| formula | space group | system | theory | remark | ¹⁷⁷Hf isotropic hyperfine parameter a_iso [MHz] | axial part (A∥ − A_iso)/2 of the ¹⁷⁷Hf hyperfine tensor [MHz] |
|---|---|---|---|---|---|---|
| monoclinic HfO2 | P21/c | Te on O's site, charge -1, spin 1/2, on the O site with 3 Hf at a mean 2.08 Å, about C1 symmetry, nucleus: Hf with 6 O at 2.10 to 2.24 Å and 1 Te at 2.58 Å, with the most spin | HSE | hardly checked against measurements for such a metal; the orbital term is left out, and may be large; the isotropic part lacks core polarization | -26.4 | -7.52 |
| ordered Hf0.5Zr0.5O2 | Pc, #7 | complex formed by an O monovacancy and Hf-site La, polar orthorhombic phase, Hf and Zr in alternate (001) planes, charge +2, spin 1/2, on the O site with 2 Hf and 1 Zr at a mean 2.11 Å, about C1 symmetry, nucleus: Hf with 7 O at 2.09 to 2.20 Å, 2.14 Å from the atom with the most spin | HSE | the defect's images may have set the spin's place; the isotropic part lacks core polarization | -17.4 | -0.61 |
| zircon-type HfSiO4 | - | complex formed by a Hf monovacancy and O-site F, charge 0, spin 1/2, about C1 symmetry, nucleus: Hf with 8 O at 2.11 to 2.27 Å, 4.17 Å from the atom with the most spin | DD-PBE0 on HSE06 geometries | this charge is never the stable one; the isotropic part lacks core polarization | -1.30 | 0.13 |
| quartz-type GeO2 | - | complex formed by O-site N and Ge-site Hf, charge +1, spin 1, about C1 symmetry, nucleus: Hf with 4 O at 1.90 to 2.27 Å and 1 N at 2.35 Å, part of the defect, 2.35 Å from the atom with the most spin | DD-PBE0 on HSE06 geometries | the isotropic part lacks core polarization | -15.1 | -0.40 |